First-principles data

DD-PBE0 on r²SCAN geometries gives an extra Mo atom in amorphous GeSe2 (charge 0, mean over cells) (remark: not checked against measurements; a learned potential made the glass; an electronic state is unsure; the guest binds to a flaw of the glass in some cells; a lower path may be missing; a saddle is unconfirmed) a migration barrier over 10 Å from the lowest-energy site of 3.50 eV.
PBEsol on r²SCAN geometries gives Cu_i in amorphous GeSe (charge +1, mean over cells) (remark: not checked against measurements; a learned potential made the glass) a migration barrier over 10 Å from the lowest-energy site of 0.67 eV.
DD-PBE0 on r²SCAN geometries gives an interstitial Cu solute atom in organically modified silicate glass (SiCOH) with two methyl groups to every three Si (charge 0, mean over cells) (remark: not checked against measurements; the glass is a bond-switching model; charge or spin leaves the guest in some cells; a lower path may be missing) a migration barrier over 10 Å from the lowest-energy site of 1.22 eV.
PBEsol on r²SCAN geometries gives Cu_i in amorphous ZrSiO₄ (charge +2, mean over cells) (remark: not checked against measurements; a learned potential made the glass) a migration barrier over 10 Å from the lowest-energy site of 1.81 eV.
PBEsol on r²SCAN geometries gives Li_i in amorphous InGaZnO₄ (charge +1, mean over cells) (remark: not checked against measurements; a learned potential made the glass) a migration barrier over 10 Å from the lowest-energy site of 1.45 eV.
PBEsol on r²SCAN geometries gives an interstitial Mo in organosilicate glass (SiCOH) with a methyl-to-Si ratio of 1 (charge 0, mean over cells) (remark: not checked against measurements; the glass is a bond-switching model; charge or spin leaves the guest in some cells; an electronic state is unsure; a lower path may be missing) a migration barrier over 10 Å from the lowest-energy site of 3.07 eV.
HSE06 on r²SCAN geometries predicts that an extra Ru atom in amorphous In2O3 (charge +4, mean over cells) (remark: not checked against measurements; a learned potential made the glass; charge or spin leaves the guest in some cells; an electronic state is unsure; a saddle is unconfirmed; a lower path may be missing) has a migration barrier over 10 Å from the lowest-energy site of 5.29 eV.
HSE06 on r²SCAN geometries predicts that an extra Cu atom in amorphous hydrogenated SiC (SiC:H) containing 42% H (charge 0, mean over cells) (remark: not checked against measurements; the glass is a bond-switching model) has a migration barrier over 10 Å from the lowest-energy site of 1.60 eV.
r²SCAN+rVV10 on r²SCAN geometries predicts that an added cobalt atom in borosilicate glass with B:Si = 4:15 (charge +1, mean over cells) (remark: not checked against measurements; the glass is a bond-switching model) has a migration barrier over 10 Å from the lowest-energy site of 0.77 eV.
r²SCAN+rVV10 on r²SCAN geometries gives an extra Cd atom in FSG dielectric (SiOF) (7% F) (charge 0, mean over cells) (remark: not checked against measurements; the glass is a bond-switching model) a migration barrier over 10 Å from the lowest-energy site of 1.36 eV.
DFT (r2SCAN) predicts that an extra Ru atom in porous organosilicate glass (SiCOH) with two methyl groups to three Si (charge 0, mean over cells) (remark: not checked against measurements; the glass is a bond-switching model; charge or spin leaves the guest in some cells; an electronic state is unsure; a lower path may be missing; a saddle is unconfirmed) has a migration barrier over 10 Å from the lowest-energy site of 3.81 eV.
DD-PBE0 on r²SCAN geometries gives interstitial Na in Si-rich a-SiN:H (13 at.% H) (charge +1, mean over cells) (remark: not checked against measurements; the glass is a bond-switching model; a lower path may be missing) a migration barrier over 10 Å from the lowest-energy site of 2.27 eV.
r²SCAN+rVV10 on r²SCAN geometries predicts that an additional Cu atom in organosilicate glass (SiCOH) with a 25% fraction of CH₂ bridging groups (charge 0, mean over cells) (remark: not checked against measurements; the glass is a bond-switching model; a saddle is unconfirmed) has a migration barrier over 10 Å from the lowest-energy site of 0.95 eV.
HSE06 on r²SCAN geometries predicts that an extra Mo atom in amorphous hydrogenated SiC (SiC:H) containing 42% H (charge 0, mean over cells) (remark: not checked against measurements; the glass is a bond-switching model; a saddle is unconfirmed; a lower path may be missing) has a migration barrier over 10 Å from the lowest-energy site of 3.99 eV.
DFT (r2SCAN) gives Mg_i in amorphous MgAl₂O₄ (charge +2, mean over cells) (remark: not checked against measurements; a learned potential made the glass) a migration barrier over 10 Å from the lowest-energy site of 1.93 eV.
HSE06 on r²SCAN geometries predicts that Ni_i in amorphous CaMgSi₂O₆ (charge +1, mean over cells) (remark: not checked against measurements; a learned potential made the glass) has a migration barrier over 10 Å from the lowest-energy site of 1.33 eV.
DD-PBE0 on r²SCAN geometries gives an extra Ca atom in organosilicate glass (SiCOH) with one methyl group to each Si (charge +2, mean over cells) (remark: not checked against measurements; the glass is a bond-switching model; a saddle is unconfirmed) a migration barrier over 10 Å from the lowest-energy site of 1.85 eV.
DFT (r2SCAN) predicts that K_i in amorphous ZrSiO₄ (charge +1, mean over cells) (remark: not checked against measurements; a learned potential made the glass) has a migration barrier over 10 Å from the lowest-energy site of 3.04 eV.
HSE06 on r²SCAN geometries predicts that an interstitial K atom in porous organosilicate glass (SiCOH) with two methyls per three Si atoms (charge +1, mean over cells) (remark: not checked against measurements; the glass is a bond-switching model) has a migration barrier over 10 Å from the lowest-energy site of 0.44 eV.
DFT (r2SCAN) predicts that an extra Co atom in FSG dielectric (SiOF) (7% F) (charge +1, mean over cells) (remark: not checked against measurements; the glass is a bond-switching model) has a migration barrier over 10 Å from the lowest-energy site of 0.56 eV.
DD-PBE0 on r²SCAN geometries gives amorphous SiOₓ (x = 1.5) containing one interstitial Zn atom (charge 0, mean over cells) (remark: not checked against measurements; the glass is a bond-switching model) a migration barrier over 10 Å from the lowest-energy site of 1.42 eV.
DD-PBE0 on r²SCAN geometries gives Cu_i in amorphous GeO₂ (charge +1, mean over cells) (remark: not checked against measurements; a learned potential made the glass) a migration barrier over 10 Å from the lowest-energy site of 0.71 eV.
r²SCAN+rVV10 on r²SCAN geometries gives Na_i in amorphous LaAlO₃ (charge +1, mean over cells) (remark: not checked against measurements; a learned potential made the glass) a migration barrier over 10 Å from the lowest-energy site of 1.90 eV.
PBEsol on r²SCAN geometries predicts that Ru_i in amorphous La₂Si₂O₇ (charge +2, mean over cells) (remark: not checked against measurements; a learned potential made the glass) has a migration barrier over 10 Å from the lowest-energy site of 2.65 eV.